DFT results

DFT (r2SCAN) run on MnNi5Te in P4/mmm finished: L* (CIELAB colour) = 84, redness (a*) = -1, color parameter b* = 7, chroma (C*_ab) = 7
hybrid DFT (HSE06) run on CsRb3Au6S5 in P31m finished: calculated min. direct gap = 3.09 eV, calculated E_g^SOC = 2.85 eV, calculated SOC-corrected minimum direct gap = 2.99 eV